Simulation summary

## low-density amorphous structure of InGaZnO4 at 5.53 grams per cubic centimetre, Ga atom (bonded to 4 O; 3.98 Å from the defect) at an O vacancy holding two H (charge +2; as one H on metal and a hydroxyl; the missing O was bonded to 1 In and 2 Ga; nearest metals Ga at 1.7 Å, In at 2.2 Å, Ga at 2.5 Å, Zn at 3.0 Å and Ga at 3.5 Å)
HSE06 on r²SCAN geometries results
remark: such values missed their lab check; a learned potential made the glass
⁷¹Ga quadrupolar coupling constant C_Q: -25.0 MHz